Pt2 Sc1 Sn1 (space group Fm-3m, #225)
functional: r²SCAN
density: 12.97 g/cm³
energy above competing phases: 97 meV/atom
cohesive energy: 5.57 eV/atom
states at Fermi level: 0.47 per eV per atom

Ba1 P6 Pt4 Si6 (space group R-3, #148)
functional: r2SCAN+rVV10
density: 7.44 g/cm³
energy above competing phases: -83 meV/atom
cohesive energy: 5.27 eV/atom

Li1 Mg1 Sb1 (space group P4/nmm, #129)
functional: r2SCAN+rVV10
density: 3.52 g/cm³
energy above competing phases: 92 meV/atom
cohesive energy: 2.67 eV/atom

K3ReN3 (space group P63/m)
functional: r²SCAN
density: 3.51 g/cm³
energy above competing phases: 277 meV/atom
cohesive energy: 3.66 eV/atom

BaCuTeF (space group P4/nmm)
functional: r2SCAN+rVV10
density: 6.40 g/cm³
cohesive energy: 4.60 eV/atom

Zn(OH)2·H2O (space group P1, #1)
functional: r²SCAN
density: 2.54 g/cm³
energy above competing phases: 31 meV/atom
cohesive energy: 3.58 eV/atom

Li2BiSbSe2S2 (space group R-3m)
functional: r2SCAN+rVV10
density: 5.34 g/cm³
energy above competing phases: 24 meV/atom
cohesive energy: 3.29 eV/atom

Ta3Mo4Re (space group P4/mmm)
functional: r²SCAN
density: 14.19 g/cm³
energy above competing phases: -8 meV/atom
cohesive energy: 6.97 eV/atom
states at Fermi level: 0.35 per eV per atom

Ir1 Si1 V1 (space group F-43m, #216)
functional: r²SCAN
density: 9.67 g/cm³
energy above competing phases: 62 meV/atom
cohesive energy: 6.23 eV/atom

Ba1 F6 Ir1 Li1 (space group P21/c, #14)
functional: r²SCAN
density: 5.96 g/cm³
cohesive energy: 4.61 eV/atom

LiY2MgSn2Bi2 (space group P-4m2)
functional: r²SCAN
density: 6.87 g/cm³
energy above competing phases: 61 meV/atom
cohesive energy: 3.49 eV/atom
states at Fermi level: 0.21 per eV per atom

B2 Ba1 Ir1 Os1 (space group Cccm, #66)
functional: r²SCAN
density: 9.91 g/cm³
energy above competing phases: 1 meV/atom
cohesive energy: 6.37 eV/atom
states at Fermi level: 0.47 per eV per atom

Ag1 Ba3 Bi4 O12 (space group Im-3, #204)
functional: r²SCAN
density: 8.01 g/cm³
energy above competing phases: 52 meV/atom
cohesive energy: 4.24 eV/atom
states at Fermi level: 0.11 per eV per atom

Dy2Ge6Se9 (space group R-3m)
functional: r2SCAN+rVV10
density: 6.03 g/cm³
energy above competing phases: 97 meV/atom

Mo1 N4 Si2 (space group P63/mmc, #194)
functional: r2SCAN+rVV10
density: 4.85 g/cm³
energy above competing phases: -59 meV/atom
cohesive energy: 6.14 eV/atom

As2 Ga2 Mg1 (space group R-3m, #166)
functional: r²SCAN
density: 4.91 g/cm³
energy above competing phases: 82 meV/atom
cohesive energy: 3.05 eV/atom
states at Fermi level: 0.07 per eV per atom